DFT results

DFT (r2SCAN) predicts that amorphous Al0.5Si0.5O1.07N0.46 on GaN (remark: a learned potential made the glass) has an insulator density of 2.552 g/cm³ and an insulator's optical permittivity of 2.743.
r2SCAN+rVV10 gives a trigonal Sb2Te(0001)/trigonal BaZnO2(0001) junction a shortest distance across of 1.98 Å and an interface dipole of 1.00 eV.
HSE06+SOC predicts that the InP/AlAs interface, strained to In0.5Al0.5P (001) has an electron barrier from the first layer into the second of 0.314 eV, a hole barrier from the first layer into the second of 0.241 eV, a computed first layer's gap of 1.425 eV and a computed second layer's gap of 1.979 eV.
r2SCAN with HSE06 band edges predicts that Ni3Mn on a-Al2O3 (remark: a learned potential made the glass; doubtful) has a hole barrier of 3.939 eV.
DFT (r2SCAN) predicts that Y3Cd on a-ZrO2 (remark: a learned potential made the glass; this method failed a lab check: effective work function on HfO₂) has an effective work function of 3.620 eV.
r2SCAN+rVV10 with HSE06 band edges predicts that cubic CoSi2(111) on a monoclinic In2Si2O7(110) substrate (remark: this method failed a lab check: a barrier's change between two metals on one substrate) has an electron barrier of 0.25 eV and a hole barrier of 4.53 eV.
r2SCAN+rVV10 with HSE06 band edges gives trigonal SrSb2O6(11-20) with a cubic Li2S(111) overlayer a valence offset (film less substrate) of 2.26 eV and a conduction offset (film less substrate) of 1.73 eV.
DFT (r2SCAN) predicts that Sr on AlGaSb2(110) has an interface energy of -2.20 J/m².
r2SCAN+rVV10 with HSE06 band edges predicts that P4/nmm SnO(001) on Pm-3m LaAlO3(100) has a valence offset (film less substrate) of 3.21 eV and a conduction offset (film less substrate) of -1.41 eV.
r2SCAN+rVV10 with HSE06 band edges gives tetragonal YSi2(001) on a tetragonal CdSnAs2(100) substrate (remark: this method failed a lab check: a barrier's change between two metals on one substrate) an electron barrier of -0.28 eV and a hole barrier of 0.47 eV.
r2SCAN+rVV10 predicts that P63/mmc Be(0001) on I-42d CuAlSe2(110) (remark: this method failed a lab check: work of separation) has a work of separation of 0.83 J/m².
r2SCAN+rVV10 predicts that a W(111) (Im-3m)/orthorhombic Ag3AsS4(010) junction (remark: this method failed a lab check: work of separation) has a work of separation of 3.06 J/m².
r2SCAN+rVV10 with HSE06 band edges predicts that hexagonal Be(0001) on an orthorhombic SrGa2Te4(010) substrate (remark: this method failed a lab check: a barrier's change between two metals on one substrate) has an electron barrier of 0.29 eV and a hole barrier of 0.55 eV.
a dielectric-dependent hybrid+SOC predicts that LaAl0.25Y0.75O3/LaSc0.25In0.75O3 on LaSc0.25In0.75O3(001) has a hole barrier from the first layer into the second of -0.096 eV, a computed first layer's gap of 6.608 eV and a computed second layer's gap of 5.433 eV.
hybrid DFT (HSE06) predicts that tetragonal AlInP2(100) [zincblende (110)] with a tetragonal AlInAs2(112) [zincblende (110)] overlayer, fit 3 (remark: not checked against measurements) has a valence offset (film less substrate) of 0.52 eV and a conduction offset (film less substrate) of -0.25 eV.
r2SCAN with hybrid band edges predicts that a-Ta2O5 on top of Si (remark: a learned potential made the glass; this method failed its lab check) has an electron barrier of 0.481 eV and a hole barrier of 4.081 eV. When the interface of Si with Ta2O5 is measured, the conduction band offset is 0.9 eV (Ta2O5's edge is the higher, film, internal photoemission) and the valence band offset is 3.25 eV (Si's edge is the higher, film, XPS).
r2SCAN+rVV10 gives a cubic Li3NbO4(110)/orthorhombic CaZrO3(001) junction a work of separation of 0.99 J/m², a shortest distance across of 1.85 Å and an interface dipole of -0.74 eV.
HSE06+SOC predicts that the ZnMgS (6.25% Zn)/ZnSeTe (6.25% Te) interface, strained to GaAs (001) has an electron barrier from the first layer into the second of -0.491 eV, a hole barrier from the first layer into the second of -1.711 eV, a computed first layer's gap of 4.382 eV and a computed second layer's gap of 2.180 eV.
dielectric-dependent PBE0 gives amorphous Mg0.8La0.2O1.1 on 4H-SiC (remark: a learned potential made the glass) a computed insulator gap of 5.428 eV.
r2SCAN+rVV10 with HSE06 band edges gives cubic Dy2O3(110) with a rhombohedral NaHoS2(10-11) overlayer (remark: 4f levels left out) a valence offset (film less substrate) of 1.86 eV and a conduction offset (film less substrate) of -0.52 eV.
r2SCAN with HSE06 band edges predicts that TiSb on SiGe(001) (remark: this method failed its lab check) has an electron barrier of 0.41 eV and a hole barrier of 0.62 eV.
dielectric-dependent PBE0 gives amorphous Ta0.8Mg0.2O2.2 on SiGe3 (remark: a learned potential made the glass; this method failed its lab check) a computed insulator gap of 5.911 eV.
r2SCAN+rVV10 with HSE06 band edges predicts that tetragonal HfO2(001) with a tetragonal AgYTe2(001) overlayer has a valence offset (film less substrate) of 3.94 eV and a conduction offset (film less substrate) of -0.93 eV.
r2SCAN+rVV10 predicts that Pm-3m SrHg(110) on Pnma Sb2S3(100) has a shortest distance across of 2.77 Å and an interface dipole of -1.58 eV.